Simulation summary

With r²SCAN+rVV10, we obtain for the reaction O-Ti(C5H5)(NMe2)2* + NH3 → O-Ti(C5H5)(NH2)(NMe2)* + HNMe2 (co-reactant's ligand exchange; following O-H* + TiCp(NMe2)3 → O-Ti(C5H5)(NMe2)2* + HNMe2; the grafted Ti is bonded to one O of the surface) on (101) surface of α-cristobalite SiO₂ with 4.9 Q³ silanols per nm² (1.63 nm² cell) (remark: this method missed its lab check on barriers; a higher saddle may lie on the way) an activation energy from the adsorbed state of 0.89 eV, a transition-state energy relative to the separated reactants of 0.13 eV, an activation energy of the back reaction from an intermediate of 0.34 eV and an overall ΔE‡ including the desorption step (greatest rise from any state to any that follows it) of 0.99 eV.